Simulation summary

Formula & System & Method & Remark & Reaction enthalpy at 298 K [eV] \\
\hline
reaction Mo((CH3)3CN)2(N(CH3)2)2(g) + 2 SiH4(g) → MoSi2(s) + (CH3)3CNH2(g) + CH3C(CH2)CH3(g) + 2 CH3NCH2(g) + 3 H2(g) + NH3(g) & - & ωB97M-V with measured sublimation enthalpies and rev-vdW-DF2's formation energy of the solid & this method missed its lab check & -1.86 \\
reaction Ir(C2H4)2(acac)(g) + 0.05072 (CH3)3CNH2(g) → Ir(s) + 19/23 Hacac(g) + 0.2246 CH3CCH(g) + 2 C2H4(g) + 0.05072 HCN(g) + 8/23 CO(g) & Hacac: acetylacetone (enol), acac: acetylacetonate & ωB97M-V with measured sublimation enthalpies & this method missed its lab check & 0.38 \\
reaction RhCp(CO)2(g) + 5 HCOOH(g) → Rh(s) + 12 CO(g) + 15/2 H2(g) & - & CCSD(T) with measured sublimation enthalpies & - & 7.24 \\
reaction 1/2 [RuCl4]2(g) → Ru(s) + 2 Cl2(g) & - & ωB97M-V with measured sublimation enthalpies & this method missed its lab check & 1.31 \\
reaction Mo(N(CH3)2)4(g) + 8/3 SiH4(g) → Mo(s) + 8/3 SiH3N(CH3)2(g) + 2/3 N2(g) + 8/3 CH4(g) & - & CCSD(T) with measured sublimation enthalpies & - & -4.87 \\
reaction TiF4(g) + 3/2 Si2Cl6(g) + 9/2 H2(g) → TiSi2(s) + SiF4(g) + 9 HCl(g) & - & ωB97M-V with measured sublimation enthalpies and rev-vdW-DF2's formation energy of the solid & this method missed its lab check & 4.52 \\
reaction Ni(tmeda)Cl2(g) + 5/4 Si2H6(g) → NiSi2(s) + tmeda(g) + 1/2 SiCl4(g) + 15/4 H2(g) & tmeda: tetramethylethylenediamine & CCSD(T) with measured sublimation enthalpies and rev-vdW-DF2's formation energy of the solid & - & -1.91 \\